First-principles data

reaction Mo(N(CH3)2)2(NH3)* → Mo(N(CH3)2)(NH3)* + N(CH3)2* on Mo/N-terminated β-Mo2N(001) by rev-vdW-DF2 (remark: this method missed its lab check) → activation energy (Ea) relative to the adsorbed reactant state 1.10 eV
CHCHCCHCHC* decomposition to CCHCHCCHC* + H* on the Si termination of C49-TiSi₂(021) in the a < c < b cell setting by RPBE//rev-vdW-DF2 (remark: the surface itself rearranges) → activation energy (Ea) relative to the adsorbed reactant state 0.75 eV
reaction Al(CH3CH(CH2)CH3)2(iPr-amd)* → Al(CH3CH(CH2)CH3)(iPr-amd)* + CH3CH(CH2)CH3* on Al/Ni-terminated NiAl(110), iPr-amd: N,N'-diisopropylacetamidinate by r2SCAN+rVV10//rev-vdW-DF2 (remark: the same calculation in rev-vdW-DF2 missed its lab check) → activation energy (Ea) relative to the adsorbed reactant state 0.98 eV, apparent activation energy relative to the gas-phase reactant -0.20 eV
the reaction cyclo[CH(SiI2)CHCHCHCH]* → cyclo[CH(SiI)CHCHCHCH]* + I* on Si-terminated tetragonal MoSi2(112) by r2SCAN+rVV10//rev-vdW-DF2 (remark: the same calculation in rev-vdW-DF2 missed its lab check; the surface itself rearranges) → activation energy (Ea) relative to the adsorbed reactant state 0.51 eV
the reaction AlH3(N(CH3)3)* → AlH2(N(CH3)3)* + H* on Al-terminated θ-CuAl2(001) precovered with 2.2 dmap per nm², 1.83 nm² cell, dmap: 1-dimethylamino-2-propoxide by r2SCAN+rVV10//rev-vdW-DF2 (remark: the same calculation in rev-vdW-DF2 missed its lab check on clean surfaces' barriers; the surface itself rearranges; the saddle has no imaginary mode on a rigid slab) → activation energy (Ea) relative to the adsorbed reactant state 0.70 eV
CF₃CO* dissociation to CF₂CO* + F* at the (0001) surface of ruthenium by RPBE//rev-vdW-DF2 → activation energy (Ea) relative to the adsorbed reactant state 0.87 eV
reaction Mo((CH3)3CN)2Cl2* → Mo((CH3)3CN)2Cl* + Cl* on Mo(110) by optB88-vdW//rev-vdW-DF2 (remark: the same calculation in rev-vdW-DF2 missed its lab check; it probably has a faster way to split; an earlier saddle may be higher) → activation energy (Ea) relative to the adsorbed reactant state 0.23 eV, apparent activation energy relative to the gas-phase reactant -5.31 eV
Ta(HBr)NBr* → TaNBr* + HBr* on the N-terminated ε-TaN(10-11) surface by rev-vdW-DF2 (remark: this method missed its lab check) → activation energy (Ea) relative to the adsorbed reactant state 0.24 eV